| crystal | case | method | avg. P-host bond length (top atomic layer) [Å] | mean P–host bond length d$_{avg}$ at a site in the second atomic layer [Å] | mean length of the P atom's bonds to the host (in the third atomic layer (between the dimer rows)) [Å] | mean length of the P atom's bonds to the host (in the third atomic layer (under a dimer row)) [Å] | mean length of the P atom's bonds to the host (in the fourth atomic layer (between the dimer rows)) [Å] | mean length of the P atom's bonds to the host (in the fourth atomic layer (under a dimer row)) [Å] |
|---|---|---|---|---|---|---|---|---|
| bare Ge(001)-2×1 surface | neutral P atom on Ge's site, in-plane supercell area 1.28 nm² | r²SCAN+rVV10 | 2.38 | 2.42 | 2.44 | 2.38 | 2.44 | 2.39 |